Calculated properties

Li1 N1 Sr1 (Pnma) by r²SCAN → r2SCAN E_g w/o SOC 1.15 eV
C18H17FN2O (P-1) by r²SCAN+rVV10 shifted to the HSE06 gap → refractive index extrapolated to infinite wavelength 1.79, electronic contribution to the dielectric constant 3.21, n(589 nm) 1.86, long-wavelength Δn 0.294, optical anisotropy Δn (589 nm) 0.361, Abbe number (ν_d) 15
Ca1 Cr2 In1 O8 (I-4m2) by r²SCAN+U shifted to the HSE06 gap → refractive index extrapolated to infinite wavelength 2.32, electronic contribution to the dielectric constant 5.38, n(589 nm) 3.65, long-wavelength Δn 0.388, optical anisotropy Δn (589 nm) 1.431, direct optical absorption onset E_onset at 1 μm⁻¹ 2.04 eV
Ca1 Pd4 Sb2 (P4_2/mnm) by r²SCAN → formation energy per atom -0.66 eV/atom
Ag3 F12 Li1 Rb2 (R-3) by r²SCAN → formation energy per atom -1.92 eV/atom
RuRhZnGe (F-43m) by r²SCAN → ε″ (interband, 0.5 eV) 20, ε″ (interband, 0.75 eV) 12, ε″ (interband, 1 eV) 11, ε″ (interband, 1.25 eV) 10, ε″ (interband, 1.5 eV) 10, ε″ (interband, 2 eV) 15
Y6SnBi2Te3 (C2/m) by r²SCAN+rVV10 → partial DOS of Te 5p states at E_F per eV and Te atom 0.060
LaCo3Si2 (P6/mmm) by r²SCAN → Co quadrupolar coupling constant C_Q (absolute value) 25.7 MHz, frequency of the uppermost Co NQR line 5.21 MHz, zz component of the Si electric-field-gradient tensor in its principal axis system -2.66 ×10²¹ V/m², η of the EFG at Si 0.00
Mo1 S4 Se4 W3 (P3m1) by r²SCAN+rVV10 → electron mass m* in the basal (ab) plane 0.43 m0
CaBr2·4H2O (P-1) by r²SCAN+rVV10 → elastic constant C45 -2.1 GPa, elastic constant C46 -0.6 GPa, elastic constant C56 1.2 GPa
Fe4 Hf1 Ti5 (P4/mmm) by r²SCAN → optical dielectric constant (real part, 633 nm) 12, imaginary relative permittivity (2nk) at 633 nm 33
Al1 Ga2 In2 (P4/mbm) by r²SCAN → zz component of the In electric-field-gradient tensor in its principal axis system 4.36 ×10²¹ V/m², η of the EFG at In 1, In quadrupolar coupling constant C_Q (absolute value) 81.3 MHz, frequency of the uppermost In NQR line 12.4 MHz, zz component of the Ga electric-field-gradient tensor in its principal axis system 3.61 ×10²¹ V/m², η of the EFG at Ga 0.46
Cl6 Ir1 K1 (C2/c) by r²SCAN+rVV10 shifted to the HSE06 gap → calculated offset of the absorption onset above the band gap 0.02 eV, direct optical absorption onset E_onset at 10 μm⁻¹ 1.64 eV, optical absorption coefficient for vertical transitions at a wavelength of 589 nm 25 per μm, theoretical maximum power conversion efficiency of a 0.5 μm thick solar cell from direct absorption 32.3 %
CoMnP4O12 (C2/c) by r²SCAN+U → calculated VBM–CBM gap 3.47 eV
In1 Rh6 U1 (P4/mmm) by r²SCAN → mean atomic volume 15.5 Å³ per atom
Ca2WMoO6 (P21/c) by r²SCAN+U shifted to the HSE06 gap → refractive index (589 nm, nearly ⊥ ab plane) 2.28, refractive index at 589 nm in a direction 43° from the a axis 2.39, real part of the refractive index at 589 nm with the electric field 43° off the b axis 2.86
Mg14AlBi (Amm2) by r²SCAN → elastic shear modulus 18.6 GPa, Young's modulus of elasticity 48.6 GPa, negative ratio of transverse to axial strain 0.31, volumetric mass density 2.64 g/cm^3, inverse volume compressibility 41.6 GPa, universal elastic anisotropy index 0.14
Mn1 Si2 Zr2 (P4/mbm) by r²SCAN → minimum Si–Si interatomic distance 2.39 Å, Mn–Si nearest-neighbor distance 2.60 Å, Zr–Si nearest-neighbor distance 2.69 Å
Mo1 Se3 Te1 W1 (P3m1) by r²SCAN+rVV10 → calculated minimum direct band gap 0.62 eV, calculated E_g (with SOC) 0.40 eV
Cs1 Mn1 P1 (P4/nmm) by r²SCAN → mean Mn spin magnetic moment including the spin polarization it induces 4.53 Bohr magnetons
Ga5 Ir3 Sc2 (Cmc2_1) by r²SCAN → formation energy per atom -0.72 eV/atom
Br1 Cl3 I2 Rb6 (C2/m) by r²SCAN+rVV10 → electron density-of-states effective mass 0.39 m0, conduction band effective density of states N_c at 300 K 6.2e+18 per cm³, energy separation to the next conduction band 0.97 eV, hole eff. mass 2.8 m0, valence band DOS mass 4.7 m0, VB effective density of states at 300 K 2.5e+20 per cm³
F6 Mg1 Rb1 Ti1 (Imma) by r²SCAN+U → average QTAIM atomic volume of Rb 30.2 Å3, average QTAIM atomic volume of Mg 4.4 Å3, average QTAIM atomic volume of Ti 8.0 Å3, average QTAIM atomic volume of F 15.7 Å3
Ag2 Ga1 S1 Se2 (Cc) by r²SCAN → elastic constant C11 78.4 GPa, elastic constant C12 51.0 GPa, elastic constant C13 46.1 GPa, elastic constant C22 83.0 GPa, elastic constant C23 46.8 GPa, elastic constant C33 82.2 GPa